| crystal | symmetry | theory | result |
|---|---|---|---|
| Ni₂Fe₇ | P3̄m1, No. 164 | r2SCAN | Bader volume averaged over Fe sites 11.4 Å³; Bader volume averaged over Ni sites 12.3 Å³ |
| Tm₂S₃ | Pnma, No. 62 | r2SCAN | Bader volume averaged over Tm sites 14.1 Å³; Bader volume averaged over S sites 24.9 Å³ |
| PdSe₆I₂ | P1̄, No. 2 | r2SCAN+rVV10 | Bader volume averaged over Pd sites 19.5 Å³; Bader volume averaged over Se sites 26.8 Å³; Bader volume averaged over I sites 38.8 Å³ |
| Pd5CuAu4 | P4/mmm | r2SCAN | Bader volume averaged over Pd sites 15.2 Å³; Bader volume averaged over Cu sites 10.9 Å³; Bader volume averaged over Au sites 17.2 Å³ |
| K2MnHf2Se6 | C2/m | r2SCAN+rVV10 | Bader volume averaged over K sites 21.7 Å³; Bader volume averaged over Mn sites 12.6 Å³; Bader volume averaged over Hf sites 13.2 Å³; Bader volume averaged over Se sites 35.1 Å³ |
| KAlMo2O8 | P-3m1 | r2SCAN | Bader volume averaged over K sites 18.9 Å³; Bader volume averaged over Al sites 3.2 Å³; Bader volume averaged over Mo sites 11.3 Å³; Bader volume averaged over O sites 17.3 Å³ |
| Sn2Ge4Te7 | R-3m | r2SCAN+rVV10 | Bader volume averaged over Sn sites 23.3 Å³; Bader volume averaged over Ge sites 21.0 Å³; Bader volume averaged over Te sites 34.8 Å³ |
| In₂Mg₂SeS₄ | P3̄m1, No. 164 | r2SCAN+rVV10 | Bader volume averaged over Mg sites 5.9 Å³; Bader volume averaged over In sites 18.6 Å³; Bader volume averaged over Se sites 34.1 Å³; Bader volume averaged over S sites 30.8 Å³ |
| PdCm₄O₇ | P1̄, No. 2 | r2SCAN | Bader volume averaged over Pd sites 16.9 Å³; mean atomic basin volume of curium from Bader analysis 17.1 Å³; Bader volume averaged over O sites 13.0 Å³ |
| La12Ni6Zn | Im-3 | r2SCAN | Bader volume averaged over La sites 28.7 Å³; Bader volume averaged over Ni sites 22.5 Å³; Bader volume averaged over Zn sites 38.5 Å³ |
| Al₂AuMg₃Y₃ | P6̄2m, No. 189 | r2SCAN | Bader volume averaged over Y sites 18.5 Å³; Bader volume averaged over Mg sites 8.2 Å³; Bader volume averaged over Au sites 46.4 Å³; Bader volume averaged over Al sites 41.6 Å³ |
| ZrYAs₂ | P4/mmm, No. 123 | r2SCAN | Bader volume averaged over Y sites 14.6 Å³; Bader volume averaged over Zr sites 15.5 Å³; Bader volume averaged over As sites 29.4 Å³ |